Calculated properties

According to rev-vdW-DF2//r²SCAN+rVV10, the reaction Ru(tmm)(CO)3 → Ru(tmm)(CO)2* + CO* (Ru(tmm)(CO)3 = tricarbonyl(trimethylenemethane)ruthenium) at a full inhibitor layer of iodoethane (bound by EtI → C2H5* + I*; 1.7 per nm²), less one molecule per cell, on bare TiN(100) slab (cell footprint 1.78 nm²) (remark: not checked against measurements) has an energy change of reaction from isolated reactants to adsorbed products of -1.37 eV.
According to transition-state theory on r²SCAN+rVV10, H2O adsorbed on a full inhibitor layer of (dimethylamino)dimethyl(octyl)silane (bound by SiMe2(nOct)(NMe2) → SiC11H26N* + CH3*; 1.3 per nm²) on W (110), bare (10 Pa gas pressure, 1.48 nm² cell) (remark: this method missed its lab check on layers' densities and losses) has a log10 of the equilibrium site occupancy (fraction of sites) by the intact molecule at 250 °C, neglecting reactions of -8.9.
According to transition-state theory on r²SCAN+rVV10, H2 adsorbed on a full inhibitor layer of aniline (bound by aniline → C6H6N* + H*; 1.4 per nm²) on dried amorphous SiO₂ with 1.4 × 10¹⁴ free OH/cm² and strained, exposed surface Si (10 Pa gas pressure, 1.45 nm² cell) (remark: this method missed its lab check on layers' densities and losses; one patch of a glass that a learned potential made; the slab has a lower form) has a log10 of the equilibrium site occupancy (fraction of sites) by the intact molecule at 250 °C, neglecting reactions of -8.1.
According to transition-state theory on r²SCAN+rVV10, HfCl4 adsorbed on a full inhibitor layer of 1-hexyne (bound by BuCCH + OH* → C6H9* + H2O; 5.0 per nm²), less one molecule per cell, on amorphous HfO₂ with 6.7 OH/nm² (10 Pa gas pressure, 1.19 nm² cell) (remark: not checked against measurements; it binds more strongly between the inhibitors; one patch of a glass that a learned potential made; rates may be too high at low temperature; with estimated vibrations) has a log10 of the equilibrium site occupancy (fraction of sites) by the intact molecule at 250 °C, neglecting reactions of -7.7.
At the transition-state theory on rev-vdW-DF2//r²SCAN+rVV10 level, the reaction Hf(OtBu)4 → C16H35HfO4* + H* (by C-H scission; Hf(OtBu)4 = tetrakis(tert-butoxo)hafnium) at a full inhibitor layer of (dimethylamino)trimethylsilane (bound by SiMe3(NMe2) → SiC5H14N* + ½ H2; 1.9 per nm²) on Ru (0001), bare (10 Pa gas pressure, 1.57 nm² cell) (remark: not checked against measurements; an unconfirmed saddle; the inhibitors move aside, over an unknown barrier; with estimated vibrations) shows an Arrhenius activation energy referenced to the adsorbed state at 250 °C of 1.12 eV and a log k (base 10, k in s⁻¹) for the surface reaction from the adsorbed state at 250 °C of 0.5.
According to transition-state theory on optB88-vdW//r²SCAN+rVV10, the reaction [CHO2]* + Ru(tmm)(CO)3 → [CHO2]Ru(tmm)(CO)2* + CO (Ru(tmm)(CO)3 = tricarbonyl(trimethylenemethane)ruthenium) at a full inhibitor layer of HCOOH (bound by HCOOH → CHO2* + ½ H2; 6.7 per nm²) on Cu (111), bare (10 Pa gas pressure, 1.48 nm² cell) (remark: not checked against measurements; an unconfirmed saddle; with estimated vibrations) has an Arrhenius activation energy referenced to the adsorbed state at 250 °C of 1.61 eV, a log k (base 10, k in s⁻¹) for the surface reaction from the adsorbed state at 250 °C of -2.9, a log10(k_rev/s⁻¹) at 250 °C of 6.7 and a log10 of the reaction probability at 250 °C of -15.6.